First-principles data

We ran r²SCAN+rVV10 on the reaction C4H10O3P* → C4H10O2P* + O* at a full inhibitor layer of butylphosphonic acid (bound by BuPO3H2 → PC4H10O3* + H*; 3.8 per nm²) on clean (001) surface of C54-type TiSi$_{2}$ (1.57 nm² periodic slab model) (remark: the slab has a lower form) and found that its P-O distance at the transition state (a bond that the reaction breaks) is 1.74 Å, its lower bound on the transition state's imaginary frequency is 292 cm-1 and its zero-point correction to the activation barrier is -0.07 eV.